DFT results

Within DFT (PBEsol), gallium monoarsenide (-2% biaxial strain parallel to (110)) is found to have a strain energy of 9.217 meV/atom and a half-trace of the in-plane stress tensor (compression negative) of -3.158 GPa.
Within MACE-MPA-0+D3(BJ) (machine-learned potential), Sc3GaAlN5 (I4mm, No. 107) (-0.75% biaxial strain parallel to (001)) is found to have a strain energy of 1.496 meV/atom and a half-trace of the in-plane stress tensor (compression negative) of -3.085 GPa.
InGaAlSb3 (P3m1, No. 156) (+2.25% [1-100] uniaxial strain, lateral dimensions fixed) was studied in DFT (PBE), where its strain energy equals 3.743 meV/atom and its σ (uniaxial, tension positive) equals 1.679 GPa.
Within PET-OMAD-S (machine-learned potential), Sb2AsPO10 (C2, No. 5) (+0.75% uniaxial strain parallel to [001]) is found to have a strain energy of 0.486 meV/atom and a σ (uniaxial, tension positive) of 1.575 GPa.
Within MACE-MPA-0 (machine-learned potential), ZrNiSi2 (Pmn2_1, No. 31) (-0.5% biaxial strain parallel to (001)) is found to have a strain energy of 0.587 meV/atom and a half-trace of the in-plane stress tensor (compression negative) of -1.307 GPa.
Within rigid-ion Morse (force field), TiO2 (P3221) (+1.5% biaxial strain in the (0001) plane) is found to have a strain energy of 2.028 meV/atom and a half-trace of the in-plane stress tensor (compression negative) of 1.127 GPa.
Within SevenNet-l3i5 (machine-learned potential), PbMg2SeTe2 (Imm2, No. 44) (+1% uniaxial strain parallel to [010]) is found to have a strain energy of 0.260 meV/atom and a σ (uniaxial, tension positive) of 0.226 GPa.
A 2D slab of MnPTe3 (both in-plane lattice constants changed by +3%) was studied in DFT-LDA (remark: doubtful), where its strain energy equals 15.82 meV/atom.
WMoS2Te2 (P3m1, No. 156) (+1.5% biaxial strain parallel to (0001)) was studied in PET-OMat-S+D3(BJ) (machine-learned potential), where its strain energy equals 6.448 meV/atom and its half-trace of the in-plane stress tensor (compression negative) equals 3.237 GPa.
LiPt4Au2Cd (Pmmm, No. 47) (+1.2% biaxial strain parallel to (001)) was studied in PET-MAD-S 1.6 (machine-learned potential), where its strain energy equals 1.751 meV/atom and its half-trace of the in-plane stress tensor (compression negative) equals 1.413 GPa.
Within rigid-ion Morse (force field), zirconium(IV) silicate (P4/nbm, No. 125) ([100], [001] shear strain component = +4.5%) is found to have a strain energy of 8.014 meV/atom and a shear stress of 5.772 GPa.
cubic aluminum monophosphide (-4.5% uniaxial strain parallel to [110]) was studied in PET-OMat-S (machine-learned potential), where its strain energy equals 17.90 meV/atom and its σ (uniaxial, tension positive) equals -6.149 GPa.
Within SevenNet-0 (machine-learned potential), LuBiAl2O6 (R3, No. 146) (-2.4% biaxial strain parallel to (0001)) is found to have a strain energy of 16.53 meV/atom and a half-trace of the in-plane stress tensor (compression negative) of -10.39 GPa.
Mg3CuO4 (Pm-3m) (+1% biaxial strain in the (001) plane, other dimensions held) was studied in r2SCAN meta-GGA (remark: doubtful), where its strain energy equals 2.056 meV/atom.
silicon(IV) oxide (P6_222, No. 180) (+0.75% biaxial strain parallel to (10-10)) was studied in Tersoff (force field), where its strain energy equals 0.757 meV/atom and its half-trace of the in-plane stress tensor (compression negative) equals 1.133 GPa.
Cd4S2SeTe (Cm, No. 8) (+1.5% uniaxial strain parallel to [010]) was studied in SevenNet-0 (machine-learned potential), where its strain energy equals 0.670 meV/atom and its σ (uniaxial, tension positive) equals 0.483 GPa.
Within DFT (PBE), Y2ScInN4 (I4/mmm) (-1% biaxial strain in the (110) plane) is found to have a strain energy of 3.035 meV/atom and a half-trace of the in-plane stress tensor (compression negative) of -3.620 GPa.
Within rev-vdW-DF2, K2As2SnS6 (P-3, No. 147) (+1.5% uniaxial strain parallel to [11-20]) is found to have a strain energy of 0.909 meV/atom and a σ (uniaxial, tension positive) of 0.803 GPa.
Pb2ZrNbO6 (P4mm) (+2.4% biaxial strain in the (001) plane) was studied in r2SCAN meta-GGA (remark: doubtful), where its strain energy equals 10.98 meV/atom.
h-boron nitride (-2.4% uniaxial strain parallel to [11-20]) was studied in GFN1-xTB (tight binding), where its strain energy equals 13.32 meV/atom and its σ (uniaxial, tension positive) equals -19.55 GPa.
InGa2Al2Sb5 (Cm, No. 8) (+0.8% biaxial strain parallel to (010)) was studied in DFT (PBE), where its strain energy equals 1.128 meV/atom and its half-trace of the in-plane stress tensor (compression negative) equals 0.752 GPa.
Within CHGNet 0.3.0 (machine-learned potential), ZrTiO4 (Cmmm) (+0.75% shear strain between [100] and [001]) is found to have a strain energy of 0.208 meV/atom and a shear stress of 0.749 GPa.
rock-salt AgBr (Fm-3m) (-1% biaxial strain in the (111) plane) was studied in PW91, where its strain energy equals 0.592 meV/atom and its half-trace of the in-plane stress tensor (compression negative) equals -0.368 GPa.
SiGe3N4O2 (P1, No. 1) (+1.6% uniaxial strain parallel to [010]) was studied in MACE-MPA-0+D3(BJ) (machine-learned potential), where its strain energy equals 1.529 meV/atom and its σ (uniaxial, tension positive) equals 2.261 GPa.